DFT results

MoC [P-6m2], Al migration by the interstitial mechanism by r²SCAN → Bader charge of Al (at the transition state) 1.97 e, magnetic moment of Al (at the transition state) 0.0 μB, relaxation volume (at the transition state) 14.4 Å³, shortest Al-C distance (at the transition state) 2.02 Å, shortest Al-Mo distance (at the transition state) 2.25 Å
reaction Mo((CH3)3CN)2(N(CH3)2)2(g) + 2/3 Si3H8(g) → MoSi2(s) + (CH3)3CNH2(g) + CH3C(CH2)CH3(g) + 2 CH3NCH2(g) + 19/6 H2(g) + 1/2 N2(g) by r²SCAN+rVV10//rev-vdW-DF2 (remark: this method missed its lab check, putting depositions too far uphill) → electronic reaction energy 0.64 eV, reaction free energy with each gas at 1 bar (200 °C) -3.55 eV, reaction free energy with each gas at 1 bar (300 °C) -4.33 eV, reaction free energy with each gas at 1 bar (400 °C) -5.10 eV
one Cu atom on free-standing monolayer 1T-SnS2 with one S vacancy in the upper face, at the transition state for passing through by r²SCAN+rVV10 → deformation energy of the sheet 1.20 eV
wurtzite ZnO with Mg on 16.7% of the cation sites, (0001) film at -1% biaxial strain, one quasi-random Zn40Mg8O48 cell by DFT-LDA (remark: not checked against measurements) → lattice constant a 3.163 Å, lattice constant c 5.191 Å
the reaction CCHCHCHC* → CHCHCHC* + C* on Rh(111) precovered with 4.0 N per nm², 1.01 nm² cell by optB88-vdW//rev-vdW-DF2 (remark: the same calculation in rev-vdW-DF2 missed its lab check on clean surfaces' barriers) → activation barrier from the adsorbed reactant 1.82 eV, energy of the transition state less that on the clean surface, both relative to the gas 0.65 eV
diamond cubic Si [No. 227], point defect Rh_Si, spin magnetic moments of 0 and 1 μB in charge states +1 and 0, respectively by r²SCAN → mass-weighted displacement ΔQ between the charge states (+1/0) 2.13 amu^½ Å, largest displacement of an atom between the charge states (+1/0) 0.13 Å
4H-SiC, point defect Hg_Si, global-minimum configuration found for each charge state by r²SCAN (remark: not checked against measurements) → lowest principal value of the elastic dipole (positive if it expands the crystal) (charge -2, Fermi level at the valence band top) 14.4 eV, middle principal value of the elastic dipole (positive if it expands the crystal) (charge -2, Fermi level at the valence band top) 14.4 eV, highest principal value of the elastic dipole (positive if it expands the crystal) (charge -2, Fermi level at the valence band top) 23.4 eV
crystalline YF3 [Pnma], etch reaction YF3(s) + 3 HCl(g) → YCl3(g) + 3 HF(g) by RPBE//r²SCAN+rVV10 (remark: only r2SCAN+rVV10 has a lab check's verdict) → overall reaction energy per atom removed 2.89 eV
substitutional C on the Si site with added H near the SiO2/4H-SiC{0001} interface, 3.2 Å deep in 4H-SiC, interface 1, Si-face (0001) 4H-SiC/SiO2 by HSE (remark: one site in one model; not checked against measurements) → binding energy (positive if bound) relative to interstitial H 7.0 Å into the 4H-SiC (Fermi level at the CBM of 4H-SiC) 1.80 eV
the gas-phase reaction BiH2(NEt2) → BiH2(NHEt) + C2H4 by transition-state theory on ωB97M(2)//PBE0-D3(BJ) (remark: not checked against measurements) → log10 of the high-pressure rate constant in s⁻¹ (200 °C) -14.2, log10 of the high-pressure rate constant in s⁻¹ (300 °C) -9.4, log10 of the high-pressure rate constant in s⁻¹ (400 °C) -6.0
trigonal Al3Pt2 [No. 164], off-center substitutional Cl at the Al site, Al 1a site by RPBE + defect scattering theory (remark: not checked against measurements; spin-orbit coupling would change it) → residual resistivity in the dilute limit (averaged over directions) 27.9 μΩ cm per at.%
amorphous Ru72B28 with one added Cu atom, largest-void insertion with ionic relaxation, mean of the per-site values by RPBE on r²SCAN geometries (remark: the same calculation in r2SCAN missed its lab check; a learned potential made the glass; single hops understate the barrier to diffusion) → barrier of the easiest single hop 1.61 eV
gaseous Co(MeCp)⁺, quartet, cation of: (methylcyclopentadienyl)cobalt by PBE0-D3(BJ)//ωB97X-D3(BJ) (remark: the doublet is spin-contaminated, so the true gap may differ much) → electronic energy of the doublet relative to the quartet 0.45 eV
low-density amorphous structure of InGaZnO4 at 5.24 grams per cubic centimetre, random atom, without defects by HSE06 ΔSCF on r²SCAN geometries (remark: not checked against measurements; a learned potential made the glass) → core-level Zn 2p binding-energy shift (relative to its element's mean in the defect-free film, mean over 16 sites) 0.16 eV, core-level Zn 2p binding-energy shift (relative to its element's mean in the defect-free film, lowest of 16 sites) -0.49 eV, core-level Zn 2p binding-energy shift (relative to its element's mean in the defect-free film, highest of 16 sites) 0.85 eV, scatter (1σ) of the core-level Zn 2p binding-energy shift (over 16 sites) 0.38 eV
dissociation of an isolated SiHCl molecule into SiCl and H⁻ upon capture of a free electron by CCSD(T)//ωB97X-D3(BJ) (remark: not checked against measurements) → thermochemical threshold energy at 0 K 2.38 eV
cubic Ag [No. 225], type A step (close-packed edge, {100}-type riser) between (111) terraces, unreconstructed, monatomic step, from vicinal (557), terrace width 14.1 Å by r²SCAN+rVV10 on rescaled PBEsol geometries (remark: this method missed its lab check; not converged with the slab's thickness or the k-mesh) → step formation energy per period 262 meV, step formation energy per length 90.7 meV/Å